{"compound": "corundum-type Ti2O3", "space_group": "R-3c", "system": "(0001) surface, 7.0 Å film", "method": "PBE", "surface energy [J/m²]": 1.54}
{"compound": "quartz-type germanium dioxide(0001)", "system": "t_film = 9.5 Å", "method": "PBE", "remark": "doubtful: it includes the strain energy of another functional's geometry", "surface energy [J/m²]": 0.70}
{"compound": "zinc-blende SiGe", "system": "substitutional Sn on the Ge site (Sn_Ge), substitution level 1/16", "method": "PBEsol", "remark": "doubtful: it includes the strain energy of another functional's geometry", "substitution energy [eV]": 0.45}
{"compound": "TaMoN2", "space_group": "P3m1", "method": "PBE", "density of states within about 0.4 eV of the Fermi level [states/eV per atom]": 0.327}